First-principles data

When orthorhombic SbSe₂ in Cmcm is calculated with r²SCAN+rVV10, the electric field gradient Vzz at Sb is -2.99 ×10²¹ V/m², the η of the EFG at Sb is 0.85, the Sb quadrupolar coupling constant CQ (absolute value) is 39.3 MHz and the highest Sb NQR frequency is 10.7 MHz.